DFT results

PET-OMAD-S (machine-learned potential) predicts that Sn2STe2Se (P2/m) (remark: doubtful: it includes the strain energy of another functional's geometry) has an E_mix (ref. Sn₂SSe₃ and Sn₂STe₃, both P2/m) of 16.69 meV/atom.